Formula & Symmetry & System & Method & D(E) averaged from about 0.2 eV below to about 0.2 eV above E$_{F}$ [states/eV per atom] \\
\hline
Pt$_{2}$AgB (platinum silver boride) & P2$_{1}$/m & (110) surface, film thickness 12.5 Å & r2SCAN+SOC & 0.292 \\
Zr$_{4}$N$_{5}$ (zirconium nitride) & C2/m & - & HSE06 & 0.181 \\